First-principles data

Fe5Ni2 [C2/m]
functional: DFT-PBEsol
calculated band gap: 0.00 eV

TiRuO4 [Cmmm], (010) surface, 6.7 Å thin film
functional: DFT-PBE
density of states within about 0.2 eV of the Fermi level: 0.478 states/eV per atom
spin polarisation near the Fermi level: -36.37 %
largest spin moment on one atom: 0.882 μB

ordered Mg0.25Zn0.75O [P3m1], (11-20) surface, 8.1 Å thin film
functional: vdW-DF
electron affinity: 3.68 eV

HfTa2NbC4 [I4/mmm], neutral Nb antisite on the Ta site (Nb_Ta), periodic cell with 32 atoms
functional: DFT-PBE
density of states within about 0.4 eV of the Fermi level: 0.286 states/eV per atom

TaSiC2 [P63mc], neutral Si antisite on the C site (Si_C) (4-fold site), 32 atoms per supercell, pure elements as reference
functional: DFT-PBEsol
formation energy: 2.65 eV

ZrGa3 [I4/mmm]
functional: WC
density of states within about 0.2 eV of the Fermi level: 0.292 states/eV per atom
mean Fermi velocity: 7.179 10⁵ m/s

zinc-blende CdTe [F-43m], (110) surface, 6.9 Å film
functional: HSE06@PBE
calculated band gap: 2.24 eV
measured: bulk CdTe (F-43m): band gap 1.56 eV (0 K)

ZrC, thin (001)-oriented layer, thickness of about 9 Å, with substitution of the outermost Zr by Ti
functional: MS2
work function: 4.71 eV

YSc4N5 [Immm]
functional: DFT-PBE
volume: 12.2 Å³ per atom

ordered Ge0.75Si0.25 [P-4m2], Ga at the Si position (Ga_Si), substituted fraction x = 1/16
functional: PET-OMat-S (machine-learned potential)
substitution energy: 0.06 eV

Zn2Al3 [Immm]
functional: DFT-PBEsol
density of states within about 0.2 eV of the Fermi level: 0.353 states/eV per atom

diamond-cubic Ge, (111) surface, 6.7-Å-thick slab passivated with hydrogen
functional: DFT-PBEsol
remark: doubtful: it includes the strain energy of another functional's geometry
surface energy relative to the bulk and H2 molecules: 0.268 J/m²